{"formula": "LaLu2NbO7", "sg": "Cmcm", "xc": "GGA-PBEsol", "remark": "doubtful", "electron effective mass [mₑ]": 2.05}
{"formula": "BeAg2SiSe4", "sg": "I-4", "xc": "MVS", "electron effective mass [mₑ]": 0.22}
{"formula": "ZrPtSe4", "sg": "C2/m", "xc": "EV93", "remark": "doubtful", "electron effective mass [mₑ]": 0.57}
{"formula": "Al3GaTi2O10", "sg": "Cm", "xc": "GGA-PBEsol", "electron effective mass [mₑ]": 2.50}
{"formula": "Fr3KBr2Cl2", "sg": "Cmmm", "xc": "DFT-LDA", "electron effective mass [mₑ]": 0.35}
{"formula": "Sr6Te2SeI6", "sg": "C2/m", "xc": "r²SCAN+D3(BJ)", "remark": "doubtful", "electron effective mass [mₑ]": 0.67}
{"formula": "RbNbI2Cl4", "sg": "P-1", "xc": "HSE", "remark": "doubtful", "electron effective mass [mₑ]": 1.76}
{"formula": "NaCu3ZrTe2S2", "sg": "Cmm2", "xc": "mBJ", "electron effective mass [mₑ]": 1.04}